First-principles data

crystal  theory  remark  result
amorphous B74Si17O9 at 2.063 g/cm³  r2SCAN+rVV10  a learned potential made the glass  harmonic cV at 500 K 1.39 kJ/(kg K); harmonic cV at 600 K 1.48 kJ/(kg K)
Si0.87C0.06O0.07 glass (ρ = 2.470 g/cm³)  r2SCAN+rVV10  a learned potential made the glass  harmonic cV at 500 K 0.851 kJ/(kg K); harmonic cV at 600 K 0.878 kJ/(kg K)
Ga0.13Ge0.25Sb0.32S0.3 glass  r2SCAN+rVV10  a learned potential made the glass  harmonic cV at 100 K 0.211 kJ/(kg K); harmonic cV at 150 K 0.259 kJ/(kg K); harmonic cV at 200 K 0.284 kJ/(kg K); harmonic cV at 250 K 0.299 kJ/(kg K); harmonic cV at 300 K 0.307 kJ/(kg K); harmonic cV at 400 K 0.316 kJ/(kg K)
Si–N glass (72 at.% Si and 28 at.% N, ρ = 2.377 g/cm³)  r2SCAN+rVV10  a learned potential made the glass  harmonic cV at 100 K 0.245 kJ/(kg K); harmonic cV at 150 K 0.412 kJ/(kg K); harmonic cV at 200 K 0.546 kJ/(kg K); harmonic cV at 250 K 0.647 kJ/(kg K); harmonic cV at 300 K 0.724 kJ/(kg K); harmonic cV at 400 K 0.827 kJ/(kg K)
Si–B–N glass (79 at.% Si, 10 at.% B and 11 at.% N, ρ = 2.330 g/cm³)  r2SCAN+rVV10  a learned potential made the glass  harmonic cV at 500 K 0.891 kJ/(kg K); harmonic cV at 600 K 0.922 kJ/(kg K)
Ta0.68Zr0.18Al0.14O2.27 glass  r2SCAN+rVV10  a learned potential made the glass  harmonic cV at 100 K 0.138 kJ/(kg K); harmonic cV at 150 K 0.206 kJ/(kg K); harmonic cV at 200 K 0.259 kJ/(kg K); harmonic cV at 250 K 0.300 kJ/(kg K); harmonic cV at 300 K 0.331 kJ/(kg K); harmonic cV at 400 K 0.373 kJ/(kg K)
amorphous Zr63Ta20La17 oxide  r2SCAN+rVV10  a learned potential made the glass  harmonic cV at 500 K 0.452 kJ/(kg K); harmonic cV at 600 K 0.466 kJ/(kg K)
Si-B-H glass (21 at.% B and 12 at.% H, balance Si, ρ = 2.285 g/cm³)  r2SCAN+rVV10  a learned potential made the glass  harmonic cV at 100 K 0.300 kJ/(kg K); harmonic cV at 150 K 0.479 kJ/(kg K); harmonic cV at 200 K 0.623 kJ/(kg K); harmonic cV at 250 K 0.731 kJ/(kg K); harmonic cV at 300 K 0.813 kJ/(kg K); harmonic cV at 400 K 0.921 kJ/(kg K)
ZrHfOxNy glass (Zr:Hf = 73:27, O:N = 51:49)  r2SCAN+rVV10  a learned potential made the glass  harmonic cV at 500 K 0.418 kJ/(kg K); harmonic cV at 600 K 0.432 kJ/(kg K)
Ge0.2As0.2Te0.27Se0.33 glass  r2SCAN+rVV10  a learned potential made the glass  harmonic cV at 500 K 0.272 kJ/(kg K); harmonic cV at 600 K 0.274 kJ/(kg K)
Zn0.35In0.33Ga0.32O1.32 glass  r2SCAN+rVV10  a learned potential made the glass  harmonic cV at 100 K 0.199 kJ/(kg K); harmonic cV at 150 K 0.285 kJ/(kg K); harmonic cV at 200 K 0.351 kJ/(kg K); harmonic cV at 250 K 0.399 kJ/(kg K); harmonic cV at 300 K 0.435 kJ/(kg K); harmonic cV at 400 K 0.479 kJ/(kg K)
Si0.5B0.45Al0.05O1.75 glass  r2SCAN+rVV10  a learned potential made the glass; the cells have voids  harmonic cV at 500 K 1.06 kJ/(kg K); harmonic cV at 600 K 1.14 kJ/(kg K)
amorphous Al58Sc22Si20 oxide  r2SCAN+rVV10  a learned potential made the glass  harmonic cV at 500 K 0.950 kJ/(kg K); harmonic cV at 600 K 1.00 kJ/(kg K)
Ga0.17Ge0.28Se0.55 glass  r2SCAN+rVV10  a learned potential made the glass  harmonic cV at 500 K 0.324 kJ/(kg K); harmonic cV at 600 K 0.326 kJ/(kg K)
As0.26Se0.69S0.05 glass  r2SCAN+rVV10  a learned potential made the glass  harmonic cV at 500 K 0.324 kJ/(kg K); harmonic cV at 600 K 0.326 kJ/(kg K)
Zr0.56Hf0.44Ox glass  r2SCAN+rVV10  a learned potential made the glass  harmonic cV at 500 K 0.414 kJ/(kg K); harmonic cV at 600 K 0.427 kJ/(kg K)
amorphous Si71Ca19B10 oxynitride with 71% N  r2SCAN+rVV10  a learned potential made the glass  harmonic cV at 500 K 0.946 kJ/(kg K); harmonic cV at 600 K 1.01 kJ/(kg K)
amorphous Sn78Si22 oxide  r2SCAN+rVV10  a learned potential made the glass  harmonic cV at 500 K 0.496 kJ/(kg K); harmonic cV at 600 K 0.516 kJ/(kg K)
AlCaBOxNy glass (Al:Ca:B = 65:19:16, O:N = 62:38)  r2SCAN+rVV10  a learned potential made the glass  harmonic cV at 100 K 0.246 kJ/(kg K); harmonic cV at 150 K 0.412 kJ/(kg K); harmonic cV at 200 K 0.556 kJ/(kg K); harmonic cV at 250 K 0.675 kJ/(kg K); harmonic cV at 300 K 0.771 kJ/(kg K); harmonic cV at 400 K 0.907 kJ/(kg K)
amorphous Ga29Sb18Se29S24  r2SCAN+rVV10  a learned potential made the glass  harmonic cV at 100 K 0.219 kJ/(kg K); harmonic cV at 150 K 0.270 kJ/(kg K); harmonic cV at 200 K 0.296 kJ/(kg K); harmonic cV at 250 K 0.311 kJ/(kg K); harmonic cV at 300 K 0.320 kJ/(kg K); harmonic cV at 400 K 0.330 kJ/(kg K)
amorphous Ge9Se67S24  r2SCAN+rVV10  a learned potential made the glass  harmonic cV at 500 K 0.362 kJ/(kg K); harmonic cV at 600 K 0.365 kJ/(kg K)
Hf0.83Zr0.17Ox glass  r2SCAN+rVV10  a learned potential made the glass  harmonic cV at 100 K 0.121 kJ/(kg K); harmonic cV at 150 K 0.181 kJ/(kg K); harmonic cV at 200 K 0.228 kJ/(kg K); harmonic cV at 250 K 0.264 kJ/(kg K); harmonic cV at 300 K 0.290 kJ/(kg K); harmonic cV at 400 K 0.323 kJ/(kg K)
Hf0.93La0.07O1.965 glass  r2SCAN+rVV10  a learned potential made the glass  harmonic cV at 500 K 0.320 kJ/(kg K); harmonic cV at 600 K 0.330 kJ/(kg K)
amorphous Ge23In12Se65  r2SCAN+rVV10  a learned potential made the glass  harmonic cV at 100 K 0.209 kJ/(kg K); harmonic cV at 150 K 0.250 kJ/(kg K); harmonic cV at 200 K 0.271 kJ/(kg K); harmonic cV at 250 K 0.282 kJ/(kg K); harmonic cV at 300 K 0.289 kJ/(kg K); harmonic cV at 400 K 0.295 kJ/(kg K)